ordered Mg0.5Zn0.5Ag (space group P4/mmm, no. 123), lattice parameters set to MgAg2Sn values
functional: HISS
remark: doubtful
average Fermi velocity: 14.32 10⁵ m/s

ZrTlAl2 (space group P4/mmm, no. 123)
functional: HSE06 hybrid DFT
remark: doubtful
average Fermi velocity: 6.695 10⁵ m/s

ordered W0.5Mo0.5 (space group Fd-3m, no. 227)
functional: OFR2
remark: doubtful
average Fermi velocity: 4.796 10⁵ m/s

ordered GaTe0.5S0.5 (space group P4/mmm, no. 123), pressurized to 3 GPa
functional: DFT-LDA
average Fermi velocity: 9.033 10⁵ m/s

Cu3Au-type PtCu3
functional: TM
remark: doubtful
average Fermi velocity: 5.069 10⁵ m/s

W2RuPt (space group P4/mmm, no. 123), lattice parameters set to W2RuNi values
functional: DFT-LDA
average Fermi velocity: 7.104 10⁵ m/s

cubic WC, lattice parameters set to TaC values
functional: BLYP
remark: doubtful
average Fermi velocity: 6.288 10⁵ m/s

SrZrPI (space group R3m)
functional: r2SCAN meta-GGA
average Fermi velocity: 1.577 10⁵ m/s

α-Mg, (0001) in-plane biaxial strain of +2%
functional: DFT (PBEsol)
average Fermi velocity: 10.18 10⁵ m/s

InBi (space group P4/nmm, no. 129), (100) in-plane biaxial strain of -3.6%
functional: DFT-LDA
remark: doubtful
average Fermi velocity: 6.102 10⁵ m/s

Lu2IrCo (space group P4/mmm, no. 123), pressurized to 5 GPa
functional: DFT (PBEsol)
average Fermi velocity: 4.499 10⁵ m/s
spin polarization P close to the Fermi level: 28.47 %
max. atomic spin moment m_s: 0.464 μ_B

CV2 (space group P-3m1, no. 164)
functional: HSE06 hybrid DFT
average Fermi velocity: 2.788 10⁵ m/s